DFT results

a (001) superlattice of anatase TiO2 and HfO2, 1 and 1 cation planes in turn, stress-free, space group C2, the ideal anatase cell's axes a ≤ b, single domain at 0 K and fixed strain by r2SCAN+rVV10 with PBEsol's Born charges and ε∞ (remark: this method missed its lab check; the cell is polar, so this may be a frozen ferroelectric's response) => lowest principal static k-value 13.9, intermediate principal static relative permittivity 27.9, ε$_{static}$ (largest eigenvalue) 84.3
a 5-layer stack of BN in Ab Bc Ab Bc Ca stacking, sites lettered from the bottom, anions in capitals by optB86b-vdW (remark: not checked against measurements) => out-of-plane distance between the interfacial atomic planes of layers 1 and 2 from the bottom 3.258 Å, out-of-plane distance between the interfacial atomic planes of layers 2 and 3 from the bottom 3.247 Å, out-of-plane distance between the interfacial atomic planes of layers 3 and 4 from the bottom 3.247 Å, out-of-plane distance between the interfacial atomic planes of layers 4 and 5 from the bottom 3.258 Å
the reaction H2O* + Cl* → HCl* + OH* on Al-terminated θ-CuAl2(001) by rev-vdW-DF2 (remark: this method missed its lab check; a lower minimum lies just before the saddle) => activation energy relative to the separately adsorbed reactants 0.56 eV
cubic yttrium oxide, Cl interstitial defect (Cl$_\text{i}$) by r2SCAN with HSE06 band edges (remark: a lower state may be missing; the guest may have taken a host atom's site; a further charge may be stable) => highest stable defect charge state 1 e, lowest stable net charge -1 e
M-phase (P21/c) Hf$_{0.5}$Zr$_{0.5}$O$_2$ (111) film with 5 layers of metal ions and vacuum on both sides, ordering: alternating Hf/Zr planes, surface substitution: O → 2 F, substitutions per face per cell: 4, cell area: 49 Å² by r2SCAN+rVV10 (remark: not checked against measurements; the k-mesh can miss a band edge) => EA (bulk band edge, higher-vacuum-level surface) 5.60 eV, electron affinity from the bulk CBM at the surface with the lower vacuum level 5.40 eV
gas-phase DI process e⁻ + Mn(OH)(CO)3 → 2e⁻ + Mn(CO)3⁺ + OH by PBE0-D3(BJ)//ωB97X-D3(BJ) (remark: not checked against measurements) => minimum energy thermochemically required for the reaction at 0 K 10.58 eV
fluorine incorporated in place of oxygen in an amorphous In-Zn-O network (In-to-Zn ratio of 5 to 1), where the host O had one 2.07 Å bond to Zn and three bonds to In of 2.16, 2.19 and 2.33 Å by HSE06 (relaxed in HSE06) (remark: a learned potential made the glass; not checked against measurements; one site in one model) => ΔE$_{rxn}$ of O vacancy filling (½F$_2$ reference, charge 0 → +1, E$_F$ = E$_C$, negative when favored) -4.92 eV, ΔE$_{rxn}$ of O vacancy filling (½F$_2$ reference, charge +2 → +1, E$_F$ = E$_C$, negative when favored) -3.30 eV
a 2-atom Zn cluster on bare monoclinic HfO2(-111), unreacted with the surface by rev-vdW-DF2 (remark: the same calculation in r2SCAN+rVV10 missed its lab check) => energy of the heaped or upright form less the flat-lying form 0.07 eV
CoSi2 (space group Fm-3m), Co on Si's site by DFT (r2SCAN) => Ω$_{rel}$ (supercell size: 192 sites) 0.2 Å3, nearest defect atom–Co distance 2.27 Å, net atomic charge of the Co defect atom from Bader analysis 0.26 e, on-site magnetic moment of the Co point defect, component along the net moment of the supercell 1.69 μ_B
pristine m-ZrO$_2$($\bar{1}$11), ordered monolayer of the sulfonic acid C12H26O3S (R-SO3H → RSO3* + H*, R = dodecyl, H* on a surface anion), grafting density 4.51 molecules/nm², 2 per simulation cell by rev-vdW-DF2 => gauche defect count of the molecular tails 0 per cell, mean number of surface anchoring bonds 1.5 per molecule, average length of the bonds between the molecule's oxygen and surface zirconium 2.20 Å
the reaction SiH3CH2CHCH2* → CH2CHCH2* + SiH3* on Si-terminated IrSi(011) (axes b < a < c) by RPBE//rev-vdW-DF2 (remark: not checked against measurements; a pose with a barely broken bond is lower) => reaction energy at infinite separation of the adsorbed species -1.17 eV
rutile TiO2 with 2 Ga for Ti and 2 Cl for O in 8 formula units, lowest arrangement found, stress-free, space group Cm, the ideal rutile cell's axes a ≤ b by DFT-LDA (remark: the same calculation in r2SCAN+rVV10 missed its lab check; the cell is polar, so this may be a frozen ferroelectric's response; undoped rutile TiO2 comes out much too soft) => soft phonon frequency for polarization along a 83 cm^-1, frequency of the b-polarised soft phonon 83 cm^-1, soft-mode wavenumber along c 240 cm^-1, soft-mode share of the a-axis lattice permittivity 0.16, relative contribution of the soft mode to the lattice dielectric constant along b 0.16, ratio of the soft-mode dielectric strength to the ionic permittivity along c 0.19
amorphous In-Zn mixed oxide with a molar In-to-Zn ratio of 1:1, In atom (neighbours O at 2.08, 2.15, 2.16 and 2.19 Å; H at 1.85 Å; nearest metal Zn at 2.97 Å; 1.85 Å from the defect) at an O vacancy holding two H (charge +2; as one H on metal and a hydroxyl; the missing O was bonded to 2 In and 1 Zn; nearest metals Zn at 1.9 Å, In at 2.0 Å, In at 2.3 Å, In at 3.2 Å and In at 3.4 Å) by HSE06 ΔSCF on r2SCAN geometries (remark: not checked against measurements; a learned potential made the glass; without the cell's charged background, about 0.2 eV higher per unit of positive charge) => indium 3d core-level binding energy minus its mean value in the film without defects 0.52 eV
Ba:HfO$_2$ in the non-polar Pbcn phase, with Ba on 6.25% of cation sites and compensating V_O on 3.12% of O sites, fully relaxed, single Hf$_{30}$Ba$_2$O$_{62}$ SQS by HSE06 on r2SCAN+rVV10 geometries (remark: not checked against measurements) => highest occupied level relative to that of the polar Pca2_1 phase, aligned at the anions -0.15 eV, conduction band minimum relative to that of the polar Pca21 phase (aligned at the anions) 0.26 eV
amorphous Si4O5N2, reaction Si-N + H2O → Si-OH + H-N of one molecule with one Si-N bond, at one 1.73 Å bond picked as typical, with the attacked Si bonded to 2 O and 2 N, and the leaving N to 3 Si at angles of 107° and 129° to the bond by rev-vdW-DF2 on r2SCAN+rVV10 geometries (remark: not checked against measurements; a learned potential made the glass; other bonds change too) => insertion energy of the intact molecule from the gas phase to a site beside the bond in the empty glass -0.58 eV
InGaZnO$_4$ (amorphous), O atom (bonded to 1 In, 2 Ga and 1 Zn; 3.41 Å from the defect) at interstitial H (charge -1; as a hydroxyl; nearest metals Zn at 2.5 Å, Zn at 2.5 Å, Ga at 2.7 Å, In at 2.9 Å and Ga at 3.0 Å) by HSE06 on r2SCAN geometries (remark: such values missed their lab check; a learned potential made the glass; it may ionize in a larger cell; metals trap two of the electrons, and in HSE06 such forms are almost never as stable as charge +1) => nuclear quadrupole coupling constant C_Q of ¹⁷O -3.17 MHz